Computed values

[HSEsol] Pm31YbN31S (space group P-1): volume = 16.3 A^3/atom
[r2SCAN] Ag2HgGeSe2S2 (space group P1): heat of formation = -0.27 eV/atom
[r2SCAN] Hf6Zn6N (space group Fd-3m), (111) surface (remark: on the second side of (111), next to Hf): ΔE‡_diss(H2*, r²SCAN) = 0.02 eV, energy of the H2 dissociation transition state with the r2SCAN functional = -0.41 eV
[r2SCAN] Re3MnIr4 (space group Pmm2): maximum atomic magnetic moment μ_max = 3.05 μB, μ_0M_s = 0.00 T, magnitude of the spin polarization at the Fermi level = 0.00 %, min(E_non-FM) − EFM = -40 meV per magnetic atom
[r2SCAN] Hf24In7Ga8B24 (space group P321): heat of formation = -0.75 eV/atom
[r2SCAN] Sc5HfSe8 (space group Immm): heat of formation = -1.87 eV/atom
[r2SCAN] NbRhSn half-Heusler: net magnetic moment μ = 0.00 μ_B/atom
[r2SCAN+rVV10] ZnBe3Te4 (space group R3m), (11-23)-oriented surface: surface formation energy = 0.65 J/m2
[r2SCAN+U] Bi2Mg14Th2O21 (space group C2/m): volume = 11.3 A^3/atom
[r2SCAN] Sn3VMo3SbO16 (space group Cmm2) (remark: the magnetic order is undecided): net magnetic moment μ = 0.14 μ_B/atom
[r2SCAN] B2 CoGa (space group Pm-3m), (110) surface: work function Φ = 4.85 eV
[r2SCAN+rVV10] Li2Ba2AgAsTe2 (space group P-3m1): D_calc = 5.14 g/cc, energy relative to competing phases = 27 meV per atom, cohesive energy = 3.68 eV/atom
[r2SCAN] Zr2MoCN (space group Pmma), (001)-oriented surface: work function Φ = 2.98 eV
[r2SCAN+rVV10] CsOsO4 (space group Pbcn), (010) surface: ionization potential = 4.27 eV
[r2SCAN] HfTi2O6 (space group P-31m), neutral V_O defect, O-rich chemical potentials: defect formation energy = 6.07 eV
[r2SCAN] KNb2Ni8Bi2 (space group I4/mmm): heat of formation = -0.21 eV/atom
[r2SCAN+U+rVV10] Ni5O8 (space group R-3m): volume = 10.1 A^3/atom
[r2SCAN+rVV10] ordered RbCdBr0.5Cl2.5 (space group Pmc21), (110)-oriented surface: surface formation energy = 0.37 J/m2
[r2SCAN+rVV10] ZnSbAsO6 (space group P42nm): volume = 10.3 A^3/atom
[r2SCAN] Mn31OsN32 (space group Pm-3m): D_calc = 6.57 g/cc, energy relative to competing phases = 34 meV per atom, cohesive energy = 4.62 eV/atom, density of states at the Fermi energy = 0.32 per eV per atom
[r2SCAN] four-layer hexagonal barium ruthenate: shear modulus G = 61 GPa, modulus of elasticity = 155 GPa
[r2SCAN+rVV10, against HSE06's band edges] Ruddlesden–Popper Cs2SnI2Cl2, H_i defect: donor transition level below the conduction band minimum = 1.20 eV, acceptor charge transition level referenced to the VBM = 0.82 eV, depth of the defect's deepest level from the nearer band edge = 0.82 eV
[r2SCAN] La3Al2CrO9 (space group C2): computed smallest direct band-gap energy Eg,dir = 3.23 eV
[the study of a defect (r2SCAN, against HSE06's band edges, with one trapped carrier's self-interaction removed)] CsAsSe2 (space group C2/c), Ge_As defect: formation energy of the dopant with the Fermi level at midgap = 0.88 eV